DFT (r2SCAN) predicts that MgHg2WN4 (space group I-42m) has a hole mass (harmonic mean over directions) of 3.076 m_e.
rVV10 gives C6H6F8O6 (space group C2/c) (remark: doubtful) a hole mass (harmonic mean over directions) of 2.428 m_e.
MVS predicts that CO2 (carbon dioxide) (space group P42/mnm) (under an applied pressure of 4 GPa) (remark: doubtful) has a hole mass (harmonic mean over directions) of 2.328 m_e.
r²SCAN+D3(BJ) gives SeOI2 (space group P21/m) (on the lattice of SOI2) a hole mass (harmonic mean over directions) of 1.628 m_e, a shear modulus (Hill average) of 8.83 GPa, a Young's modulus (Hill average) of 21.28 GPa and a Poisson's ratio (Hill average) of 0.206.
mBJ predicts that Al5As3Se3 (space group Pmm2) (under an applied pressure of 0.5 GPa) has a hole mass (harmonic mean over directions) of 1.086 m_e.
DFT (r2SCAN) gives Cu3AsSe3 (space group R3c) a hole mass (harmonic mean over directions) of 0.867 m_e.
DFT-PBEsol predicts that TiZr3Sr4O12 (space group P4/mmm) (under an applied pressure of 2 GPa) (remark: doubtful) has a hole mass (harmonic mean over directions) of 1.388 m_e.
DFT (r2SCAN) predicts that Sr2ScNbO6 (space group Fm-3m) (remark: doubtful) has a hole mass (harmonic mean over directions) of 1.303 m_e.
r²SCAN+D3(BJ)-ATM predicts that C7H5NO5 (space group P-1) ((001) in-plane biaxial strain of +1.5%, no out-of-plane cell relaxation) (remark: doubtful) has a hole mass (harmonic mean over directions) of 4.228 m_e.
DFT (r2SCAN) predicts that YMg2SbO6 (space group R3) (remark: doubtful) has a hole mass (harmonic mean over directions) of 3.749 m_e.
DFT (r2SCAN) predicts that M'-type yttrium tantalate (shear strain of +3.6% between the [010] and [001] directions) has a hole mass (harmonic mean over directions) of 1.902 m_e, an energy relative to the unstrained cell of 3.275 meV/atom and a shear stress of 2.368 GPa.
r²SCAN+D3(BJ) gives C2H4N4 (space group Cc) (remark: doubtful) a hole mass (harmonic mean over directions) of 6.664 m_e.
DFT-PBEsol gives Si3GeC2 (space group Cmc21) a hole mass (harmonic mean over directions) of 0.576 m_e.
PBEsol+SOC gives Zn2CdMgO4 (space group Cmmm) (remark: doubtful) a hole mass (harmonic mean over directions) of 0.812 m_e.
DFT-PBEsol predicts that ScNbO4 (scandium niobate) (space group Cmmm) (+1.6% strain applied along the [100] axis) has a hole mass (harmonic mean over directions) of 2.186 m_e, an energy relative to the unstrained cell of 3.737 meV/atom and a uniaxial stress, positive in tension of 6.686 GPa.
vdW-DF3-opt1 gives PdNa2S2 (space group Cmc21) a hole mass (harmonic mean over directions) of 1.728 m_e.
DFT (r2SCAN) gives Zn5Hg3S6Se2 (space group P3m1) (remark: doubtful: the gap is so narrow that the bands may be inverted) a hole mass (harmonic mean over directions) of 0.189 m_e.
DFT (r2SCAN) gives Ta2O5 (tantala) (space group Pbam) (+1% strain applied along the [100] axis) a hole mass (harmonic mean over directions) of 4.848 m_e.
r²SCAN+D3(BJ) predicts that TlK2PO4 (space group Imm2) (+0.75% biaxial strain parallel to (001)) (remark: doubtful) has a hole mass (harmonic mean over directions) of 1.491 m_e.
DFT (r2SCAN) gives MgMoN2 (space group P63/mmc) (+1.5% biaxial strain in the (0001) plane) a hole mass (harmonic mean over directions) of 0.394 m_e.
DFT (r2SCAN) predicts that Ca2Cs2H2Cl3F (space group Cmcm) (remark: doubtful) has a hole mass (harmonic mean over directions) of 1.679 m_e.
TPSS gives CsCl-type strontium telluride (space group Pm-3m) (under an applied pressure of 2 GPa) a hole mass (harmonic mean over directions) of 0.259 m_e and a median energy of the optical transitions of 4.352 eV.
GLLB-SC gives AlGaP2Te4Se4 (space group P1) (+0.5% uniaxial strain along [100]) (remark: doubtful) a hole mass (harmonic mean over directions) of 0.573 m_e.
rev-vdW-DF2 predicts that ZrHfMg2N4 (space group P2/m) ((001) in-plane biaxial strain of +2%, no out-of-plane cell relaxation) has a hole mass (harmonic mean over directions) of 0.496 m_e.
DFT (r2SCAN) predicts that AuCuK2Cl6 (space group I4/mmm) (remark: doubtful: the gap is so narrow that the bands may be inverted) has a hole mass (harmonic mean over directions) of 0.292 m_e.
r²SCAN+rVV10 gives C3H3IO2 (space group Cmce) (at 0.5 GPa) (remark: doubtful) a hole mass (harmonic mean over directions) of 2.735 m_e.
GAM gives HfLi2K2S4 (space group C2/m) (shear strain of +3.38% between the [010] and [001] directions) (remark: doubtful) a hole mass (harmonic mean over directions) of 0.840 m_e.
DFT-PBEsol predicts that AlBiBaS4 (space group C2/m) (remark: doubtful) has a hole mass (harmonic mean over directions) of 1.449 m_e.
DFT-PBEsol gives Ba2SrSn3O9 (space group P4/mmm) (remark: doubtful) a hole mass (harmonic mean over directions) of 1.090 m_e.
hybrid DFT (HSE06) predicts that Rb2GeClBr5 (space group I4mm) (+2.4% biaxial strain in the (001) plane) (remark: doubtful) has a hole mass (harmonic mean over directions) of 1.377 m_e.
DFT-PBEsol gives CsBrF6 (cesium hexafluorobromate) (space group R-3m) (-3% strain applied along the [0001] axis) (remark: doubtful) a hole mass (harmonic mean over directions) of 6.558 m_e.
DFT-PBEsol predicts that Y4C3 (space group I-43d) (under an applied pressure of 1.5 GPa) (remark: doubtful: the gap is so narrow that the bands may be inverted) has a hole mass (harmonic mean over directions) of 0.110 m_e.